DFT results

When an ordered alloy with Ga substituting for 1 of 6 Al atoms in AlN (aluminum nitride) [P6_3mc, no. 186] (wurtzite structure, neutral Al5GaN6 cell of symmetry P31m, in tension along [0001], other stresses relaxed) is calculated with r²SCAN (remark: not checked against measurements; earlier instabilities weren't tested), the tensile σ_ideal (first true-stress peak) is 41.0 GPa, the critical engineering strain ε_c at peak tensile stress is 15 % and the Δσ_ideal/σ_ideal(pure host) is -4.1 %. We ran GGA-PBEsol on Si (silicon) [Fd-3m, no. 227] (in tension along [100], other stresses relaxed) (remark: the same calculation in r2SCAN missed its lab check) and found that its tensile σ_ideal (first true-stress peak) is 25.7 GPa. When TaN (tantalum nitride) [Fm-3m, no. 225] (in tension along [100], other stresses relaxed) is calculated with r²SCAN (remark: this method missed its lab check; in r2SCAN the structure is unstable, or nearly so, even before it's strained; earlier instabilities weren't tested), the tensile σ_ideal (first true-stress peak) is 28.1 GPa and the normalised ideal strength σ_id/E is 0.039. When CeO2 (cerium dioxide) [Fm-3m, no. 225] (fluorite-type structure, in tension along [111], other stresses relaxed) is calculated with HSE06 on r²SCAN geometries (remark: the same calculation in r2SCAN missed its lab check), the tensile σ_ideal (estimated at r2SCAN ε_peak) is 10.7 GPa. When HfO2 (hafnia) [P2_1/c, no. 14] (baddeleyite structure, axes a < b < c, β = 100°, in tension along [10-1], other stresses relaxed) is calculated with RPBE (remark: the same calculation in r2SCAN missed its lab check; the functionals may not fail in the same way; the crystal gives way abruptly), the tensile σ_ideal (first true-stress peak) is 8.95 GPa. We ran HSE06 on r²SCAN geometries on Ge [Fd-3m] (under a constant hydrostatic pressure of 8 GPa, in tension along [100], other stresses relaxed, stress and strain counted from the hydrostatic state) (remark: not checked against measurements; a rough estimate, from a coarse k-mesh; in r2SCAN an instability sets in before the peak) and found that its tensile σ_ideal (estimated at r2SCAN ε_peak) is 23.1 GPa. When Ga2O3 [C2/m] (β-gallia-type structure, axes b < c < a, β = 104°, in tension along [010], other stresses relaxed) is calculated with RPBE (remark: the same calculation in r2SCAN missed its lab check; in r2SCAN an instability sets in before the peak), the tensile σ_ideal (first true-stress peak) is 18.3 GPa. We ran RPBE on the substitutionally Cd-doped Σ5 (210)[001] symmetric tilt GB in fcc Al (one Cd atom per 0.18 nm² of boundary, pulled along its normal at 0 K with the lateral lattice held, 32-site bicrystal 4.0 Å across at its narrowest with boundaries 15 Å apart) (remark: not checked against measurements; usually a few % past an instability) and found that its σ_ideal (peak normal tensile stress) is 6.1 GPa. We ran RPBE on W (tungsten) [Im-3m, no. 229] (under a constant hydrostatic pressure of 8 GPa, in tension along [111], other stresses relaxed, stress and strain counted from the hydrostatic state) (remark: not checked against measurements) and found that its tensile σ_ideal (first true-stress peak) is 42.5 GPa and its critical engineering strain ε_c at peak tensile stress is 25 %. When an ordered alloy with Si substituting for 1 of 8 As atoms in GaAs (gallium arsenide) [F-43m, no. 216] (neutral Ga8As7Si cell of symmetry F-43m, in tension along [111], other stresses relaxed) is calculated with r²SCAN (remark: not checked against measurements; earlier instabilities weren't tested), the tensile σ_ideal (first true-stress peak) is 13.6 GPa, the critical engineering strain ε_c at peak tensile stress is 16.6 % and the Δσ_ideal/σ_ideal(pure host) is 3.6 %. When GaN (gallium nitride) [P6_3mc, no. 186] (wurtzite structure, under a constant hydrostatic pressure of 4 GPa, in tension along [2-1-10], other stresses relaxed, stress and strain counted from the hydrostatic state) is calculated with GGA-PBEsol (remark: not checked against measurements), the tensile σ_ideal (first true-stress peak) is 36.6 GPa and the critical engineering strain ε_c at peak tensile stress is 22.5 %. We ran r²SCAN+rVV10 on C (carbon) [P6_3/mmc, no. 194] (graphitic structure, in tension along [10-10], other stresses relaxed) (remark: this method missed its lab check) and found that its tensile σ_ideal (first true-stress peak) is 106.9 GPa and its normalised ideal strength σ_id/E is 0.099. When Ta (tantalum) [Im-3m, no. 229] (in tension along [210], other stresses relaxed) is calculated with RPBE (remark: the same calculation in r2SCAN missed its lab check), the tensile σ_ideal (first true-stress peak) is 15.3 GPa. When Al2O3 (aluminum oxide) [R-3c, no. 167] (corundum-type structure, in tension along [2-1-13], other stresses relaxed) is calculated with RPBE (remark: the same calculation in r2SCAN missed its lab check), the tensile σ_ideal (first true-stress peak) is 20.3 GPa. We ran GGA-PBEsol on the Σ9 (114)[1-10] symmetric tilt grain boundary in bcc Mo (pulled along its normal at 0 K with the lateral lattice held, 36-site bicrystal 4.5 Å across at its narrowest with boundaries 14 Å apart, 520 eV cutoff) (remark: not checked against measurements; usually a few % past an instability) and found that its σ_ideal (peak normal tensile stress) is 29.6 GPa.